LDA gives Zn2Si2Sb3As (space group C2) an energy of mixing from ZnSiAs2 and ZnSiSb2 in the I-42d structure of 13.49 meV/atom.